{"compound": "gas-phase dissociation ZnMe(hmds) → ZnMe + hmds", "system": "hmds: bis(trimethylsilyl)amido", "method": "ωB97M-V//ωB97X-D3(BJ)", "remark": "not checked against measurements", "bond dissociation energy at 0 K [eV]": 4.07}
{"compound": "gas-phase dissociation GaMe(PH3) → GaMe + PH3", "method": "CCSD(T)//ωB97X-D3(BJ)", "remark": "not checked against measurements", "bond dissociation energy at 0 K [eV]": 0.10}